Relaxed structures from a DFT study of Ta on Zr's site next to a vacancy of O in ZrO2 (P21/c)

They can include metastable forms and reference structures, such as a clean host or a free molecule. Learned potentials proposed many of the starting structures, and made any amorphous part.

A periodic cell (O95TaZr47, charge +1), relaxed in r2SCAN:
143
Lattice="-4.2817 -10.4501 -5.2588 4.2817 -10.4501 5.2588 -11.1779 5.2251 5.2588" pbc="T T T"
Zr -3.393 -10.232 -3.725
O -4.959 -9.095 -2.763
O -4.458 -11.798 -2.573
O -4.48 -6.556 -2.501
O -2.629 -14.818 -1.801
O -7.78 -9.576 -1.812
O -2.644 -9.581 -1.81
O -2.609 -4.314 -1.833
Zr -6.056 -10.667 -1.538
Zr -6.061 -5.443 -1.514
Zr -3.81 -13.287 -1.107
Zr -8.971 -8.059 -1.101
Zr -3.815 -8.05 -1.099
O -2.074 -17.445 -0.822
O -7.239 -12.184 -0.816
O -2.077 -12.199 -0.823
O -7.244 -6.96 -0.811
O -12.422 -6.934 -0.789
O -2.088 -6.947 -0.812
O -0.234 -19.798 -0.162
O -5.389 -14.411 -0.115
O -0.234 -14.425 -0.112
O -10.555 -9.179 -0.114
O -5.388 -9.18 -0.123
O -0.242 -9.179 -0.116
O -10.553 -3.955 -0.116
O -5.395 -3.95 -0.123
O -0.238 -3.911 -0.121
O -4.903 -11.718 0.092
O -10.071 -6.494 0.116
O -4.918 -6.489 0.13
O -3.064 -13.937 0.813
O -8.221 -8.715 0.814
O -3.055 -8.709 0.814
O -13.406 -3.467 0.814
O -8.218 -3.494 0.809
O -3.06 -3.486 0.775
Zr -1.364 -18.055 1.119
Zr -6.484 -12.838 1.096
Zr -1.338 -12.844 1.103
Zr -11.639 -7.613 1.113
Zr -6.493 -7.616 1.111
Zr -1.33 -7.614 1.104
Zr -11.652 -2.394 1.101
Zr -6.492 -2.395 1.104
Zr -1.325 -2.38 1.107
Zr -4.26 -15.45 1.524
Zr 0.894 -15.466 1.528
Zr -9.405 -10.232 1.523
Zr -4.248 -10.226 1.518
Zr 0.903 -10.241 1.527
Zr -9.406 -5.003 1.528
Zr -4.244 -4.996 1.528
Zr 0.9 -5.002 1.535
Zr -4.259 0.216 1.529
O -2.522 -16.552 1.814
O -7.677 -11.329 1.811
O -2.512 -11.319 1.81
O -12.842 -6.095 1.806
O -7.684 -6.106 1.828
O -2.522 -6.102 1.818
O -7.678 -0.884 1.82
O -2.528 -0.876 1.811
O -5.834 -14.332 2.51
O -0.673 -14.327 2.521
O -10.985 -9.114 2.517
O -5.824 -9.107 2.51
O -0.624 -9.111 2.523
O -10.989 -3.88 2.511
O -5.828 -3.881 2.515
O -0.669 -3.881 2.518
O -5.83 1.342 2.517
O -5.356 -17.017 2.743
O -10.502 -11.815 2.743
O -5.343 -11.794 2.734
O -10.513 -6.571 2.746
O -0.195 -6.574 2.749
O -10.509 -1.342 2.746
O -5.346 -1.345 2.745
O -0.184 -11.794 2.75
O -5.356 -6.564 2.771
O -8.647 -14.782 3.433
O -3.504 -14.799 3.438
O -8.653 -9.573 3.442
O -3.491 -9.562 3.436
O -8.658 -4.346 3.447
O -3.489 -4.335 3.431
O 1.715 -9.619 3.495
O -8.653 0.859 3.45
Zr -6.922 -15.895 3.736
Zr -12.075 -10.681 3.73
Zr -6.925 -10.671 3.725
Zr -1.774 -10.673 3.735
Zr -12.085 -5.44 3.731
Zr -6.932 -5.445 3.745
Zr -1.77 -5.446 3.732
Zr -12.077 -0.21 3.732
Zr -6.918 -0.23 3.739
Zr 0.456 -13.29 4.15
Zr -9.835 -13.291 4.154
Zr -4.691 -13.283 4.153
Zr -9.846 -8.063 4.152
Zr -4.687 -8.06 4.162
Zr 0.469 -8.06 4.164
Zr -9.845 -2.83 4.155
Zr -4.687 -2.833 4.154
Zr -9.813 2.367 4.156
O -8.12 -12.189 4.438
O -2.962 -12.183 4.444
O 2.246 -12.123 4.421
O -8.125 -6.953 4.466
O -2.969 -6.947 4.461
O -8.115 -1.744 4.453
O -6.268 -9.183 5.138
O -1.112 -9.184 5.142
O -6.263 -3.957 5.152
O -10.949 -11.757 5.382
O -5.792 -11.722 5.37
O -0.625 -11.722 5.372
O -10.932 -6.492 5.382
O -5.802 -6.503 5.436
O -0.622 -6.504 5.373
O -5.786 -1.271 5.375
O -10.941 -1.248 5.375
O -9.093 -8.715 6.07
O -3.932 -8.727 6.072
O 1.21 -8.711 6.081
O -9.099 -3.493 6.089
O -3.933 -3.5 6.07
O -9.103 1.754 6.086
Zr -7.381 -7.635 6.368
Zr -2.21 -7.62 6.364
Zr -7.369 -2.4 6.366
Zr -5.121 -10.242 6.776
Zr -5.12 -4.989 6.795
O -8.549 -11.317 7.076
O -8.524 -6.095 7.133
O -3.426 -6.129 7.099
O -8.547 -0.873 7.073
O -6.678 -9.089 7.763
O -6.746 -3.921 7.797
O -6.289 -6.517 8.16
Ta -7.809 -5.468 9.008

A periodic cell (O95TaZr47, net moment 1 μB), relaxed in r2SCAN:
143
Lattice="-4.2817 -10.4501 -5.2588 4.2817 -10.4501 5.2588 -11.1779 5.2251 5.2588" pbc="T T T"
Zr -3.382 -10.227 -3.747
O -4.955 -9.105 -2.754
O -4.467 -11.795 -2.547
O -4.476 -6.567 -2.503
O -2.634 -14.808 -1.812
O -7.776 -9.569 -1.815
O -2.632 -9.571 -1.82
O -2.621 -4.336 -1.816
Zr -6.052 -10.67 -1.533
Zr -6.053 -5.444 -1.519
Zr -3.815 -13.283 -1.11
Zr -8.97 -8.058 -1.103
Zr -3.818 -8.059 -1.101
O -2.081 -17.414 -0.816
O -7.237 -12.185 -0.815
O -2.082 -12.189 -0.821
O -12.415 -6.954 -0.82
O -7.244 -6.956 -0.806
O -2.088 -6.955 -0.813
O -0.25 -19.694 -0.147
O -5.391 -14.406 -0.119
O -0.243 -14.413 -0.118
O -10.549 -9.178 -0.117
O -5.392 -9.18 -0.118
O -0.239 -9.177 -0.115
O -10.552 -3.958 -0.117
O -5.385 -3.957 -0.113
O -0.261 -3.95 -0.124
O -4.905 -11.716 0.104
O -10.075 -6.496 0.114
O -4.917 -6.495 0.136
O -3.062 -13.938 0.809
O -8.22 -8.714 0.815
O -3.058 -8.716 0.812
O -13.389 -3.474 0.819
O -8.216 -3.5 0.805
O -3.061 -3.478 0.817
Zr -1.34 -18.074 1.099
Zr -6.487 -12.839 1.102
Zr -1.334 -12.841 1.104
Zr -11.658 -7.619 1.096
Zr -6.495 -7.615 1.115
Zr -1.331 -7.618 1.106
Zr -11.646 -2.387 1.097
Zr -6.489 -2.4 1.105
Zr -1.343 -2.386 1.091
Zr -4.248 -15.457 1.521
Zr 0.891 -15.456 1.529
Zr -9.407 -10.23 1.527
Zr -4.252 -10.227 1.525
Zr 0.913 -10.222 1.541
Zr -9.411 -5.005 1.524
Zr -4.253 -5.002 1.539
Zr 0.897 -5.003 1.526
Zr -4.255 0.216 1.526
O -2.52 -16.56 1.816
O -7.674 -11.316 1.814
O -2.522 -11.326 1.815
O -12.833 -6.09 1.805
O -7.684 -6.107 1.828
O -2.527 -6.104 1.819
O -7.675 -0.889 1.818
O -2.529 -0.88 1.825
O -5.829 -14.334 2.507
O -0.677 -14.329 2.516
O -10.987 -9.11 2.509
O -5.826 -9.104 2.515
O -0.656 -9.116 2.51
O -10.985 -3.877 2.51
O -5.83 -3.881 2.518
O -0.678 -3.88 2.51
O -5.824 1.343 2.511
O -5.353 -17.019 2.742
O -10.506 -11.814 2.744
O -5.348 -11.794 2.742
O -0.187 -11.794 2.745
O -10.513 -6.569 2.746
O -0.195 -6.581 2.745
O -10.508 -1.337 2.744
O -5.346 -1.344 2.748
O -5.361 -6.563 2.785
O -8.648 -14.786 3.443
O -3.498 -14.801 3.438
O -3.496 -9.565 3.439
O 1.704 -9.59 3.431
O -8.654 -4.339 3.434
O -3.497 -4.346 3.449
O -8.65 0.87 3.447
O -8.658 -9.57 3.453
Zr -6.93 -15.902 3.732
Zr -12.078 -10.673 3.73
Zr -6.93 -10.674 3.736
Zr -1.774 -10.675 3.735
Zr -1.765 -5.453 3.735
Zr -12.08 -5.44 3.732
Zr -12.085 -0.221 3.734
Zr -6.932 -0.217 3.735
Zr -6.943 -5.448 3.755
Zr 0.499 -8.092 4.146
Zr -9.878 2.404 4.146
Zr -9.858 -13.301 4.156
Zr -4.691 -13.287 4.152
Zr 0.473 -13.27 4.159
Zr -9.845 -8.051 4.159
Zr -4.692 -8.067 4.172
Zr -9.843 -2.829 4.151
Zr -4.687 -2.829 4.157
O -8.122 -12.187 4.444
O -2.963 -12.188 4.443
O -8.114 -1.739 4.448
O 2.181 -12.127 4.45
O -2.971 -6.95 4.457
O -8.135 -6.936 4.466
O -6.263 -9.193 5.146
O -1.106 -9.185 5.137
O -6.264 -3.959 5.147
O -10.941 3.978 5.287
O -10.941 -11.732 5.379
O -5.785 -11.728 5.374
O -0.641 -11.722 5.379
O -10.931 -6.487 5.385
O -0.628 -6.496 5.374
O -10.939 -1.264 5.375
O -5.788 -1.266 5.379
O -5.802 -6.514 5.471
O -9.12 -8.69 6.096
O -3.917 -8.732 6.065
O 1.22 -8.722 6.069
O -9.084 -3.498 6.06
O -3.944 -3.465 6.085
O -9.122 1.761 6.084
Zr -7.375 -7.631 6.408
Zr -2.201 -7.615 6.359
Zr -7.365 -2.397 6.364
Zr -5.108 -10.233 6.785
Zr -5.131 -4.99 6.795
O -8.542 -11.307 7.069
O -8.471 -6.054 7.122
O -3.426 -6.125 7.092
O -8.549 -0.872 7.068
O -6.648 -9.07 7.773
O -6.748 -3.916 7.787
Ta -7.726 -5.522 8.944

A periodic cell (O95TaZr47, charge -1), relaxed in r2SCAN:
143
Lattice="-4.2817 -10.4501 -5.2588 4.2817 -10.4501 5.2588 -11.1779 5.2251 5.2588" pbc="T T T"
Zr -3.389 -10.223 -3.759
O -4.959 -9.106 -2.751
O -4.47 -11.793 -2.548
O -4.474 -6.571 -2.503
O -2.637 -14.805 -1.812
O -7.778 -9.569 -1.81
O -2.634 -9.571 -1.819
O -2.627 -4.35 -1.811
Zr -6.052 -10.67 -1.532
Zr -6.048 -5.443 -1.522
Zr -3.819 -13.28 -1.113
Zr -8.972 -8.055 -1.103
Zr -3.814 -8.06 -1.101
O -2.076 -17.415 -0.822
O -7.233 -12.19 -0.822
O -2.084 -12.189 -0.822
O -7.242 -6.956 -0.808
O -2.085 -6.961 -0.814
O -12.417 -6.944 -0.824
O -0.237 -19.689 -0.141
O -5.392 -14.405 -0.121
O -0.245 -14.409 -0.12
O -10.549 -9.176 -0.118
O -5.392 -9.179 -0.117
O -0.24 -9.175 -0.116
O -10.549 -3.96 -0.118
O -5.391 -3.963 -0.107
O -0.283 -3.943 -0.128
O -4.904 -11.714 0.102
O -10.072 -6.496 0.114
O -4.915 -6.496 0.138
O -3.064 -13.936 0.808
O -8.221 -8.708 0.816
O -3.06 -8.715 0.816
O -13.379 -3.475 0.818
O -8.215 -3.504 0.804
O -3.075 -3.471 0.837
Zr -1.334 -18.081 1.092
Zr -6.497 -12.842 1.103
Zr -1.331 -12.842 1.103
Zr -11.675 -7.617 1.083
Zr -6.495 -7.614 1.114
Zr -1.328 -7.615 1.105
Zr -11.644 -2.389 1.096
Zr -6.483 -2.407 1.108
Zr -1.348 -2.379 1.08
Zr -4.245 -15.457 1.519
Zr 0.894 -15.455 1.53
Zr -9.41 -10.225 1.529
Zr -4.254 -10.229 1.525
Zr 0.916 -10.218 1.549
Zr -9.413 -5.009 1.523
Zr -4.257 -5.001 1.545
Zr 0.899 -4.989 1.516
Zr -4.256 0.215 1.526
O -2.514 -16.558 1.811
O -7.667 -11.297 1.809
O -2.524 -11.328 1.813
O -12.834 -6.086 1.805
O -7.684 -6.108 1.829
O -2.526 -6.1 1.816
O -7.668 -0.897 1.817
O -2.528 -0.87 1.827
O -5.823 -14.331 2.504
O -0.678 -14.332 2.513
O -10.99 -9.104 2.507
O -5.824 -9.1 2.513
O -0.668 -9.115 2.508
O -10.988 -3.885 2.509
O -5.833 -3.882 2.525
O -0.681 -3.879 2.509
O -5.822 1.346 2.509
O -5.347 -17.02 2.739
O -10.499 -11.798 2.747
O -5.349 -11.793 2.743
O -0.188 -11.796 2.742
O -10.515 -6.568 2.745
O -0.193 -6.584 2.741
O -10.505 -1.355 2.741
O -5.363 -6.563 2.787
O -5.342 -1.344 2.751
O -8.64 -14.777 3.446
O -3.495 -14.803 3.437
O -3.498 -9.573 3.44
O 1.695 -9.604 3.433
O -8.654 -4.34 3.432
O -8.648 0.875 3.436
O -8.658 -9.564 3.455
O -3.502 -4.355 3.463
Zr -6.935 -15.903 3.729
Zr -12.077 -10.667 3.727
Zr -6.931 -10.674 3.738
Zr -1.772 -10.677 3.734
Zr -1.76 -5.454 3.732
Zr -12.081 -5.44 3.73
Zr -12.078 -0.219 3.73
Zr -6.943 -0.211 3.732
Zr -6.948 -5.457 3.765
Zr 0.511 -8.105 4.137
Zr -9.922 2.439 4.107
Zr -9.863 -13.306 4.153
Zr -4.69 -13.289 4.152
Zr 0.486 -13.263 4.167
Zr -4.693 -8.068 4.174
Zr -9.841 -8.043 4.163
Zr -9.84 -2.831 4.151
Zr -4.688 -2.829 4.167
O -8.121 -12.181 4.444
O -2.963 -12.192 4.44
O -2.964 -6.957 4.448
O -8.115 -1.738 4.446
O 2.165 -12.14 4.459
O -8.145 -6.928 4.472
O -6.252 -9.204 5.142
O -1.104 -9.187 5.135
O -6.27 -3.969 5.153
O -10.933 3.983 5.295
O -10.94 -11.726 5.378
O -5.781 -11.738 5.372
O -0.65 -11.72 5.384
O -10.935 -6.485 5.384
O -0.627 -6.491 5.371
O -10.937 -1.258 5.371
O -5.788 -1.262 5.379
O -5.798 -6.532 5.472
O -9.125 -8.688 6.105
O -3.904 -8.734 6.058
O 1.219 -8.716 6.071
O -9.083 -3.491 6.059
O -3.96 -3.43 6.102
O -9.137 1.771 6.079
Zr -7.367 -7.641 6.45
Zr -2.196 -7.612 6.354
Zr -7.36 -2.393 6.368
Zr -5.099 -10.237 6.779
Zr -5.152 -5.008 6.805
O -8.544 -11.312 7.068
O -3.417 -6.115 7.079
O -8.463 -6.032 7.098
O -8.546 -0.861 7.065
O -6.639 -9.133 7.758
O -6.77 -3.884 7.798
Ta -7.673 -5.565 8.885
